DD-PBE0 predicts that V_O in low-density a-InGaZnO4 (5.53 g/cm³) (168-atom sample no. 1) (remark: a learned potential made the glass; not checked against measurements) has an Ec − E(+2/0), lowest-energy site for each charge state of 0.38 eV.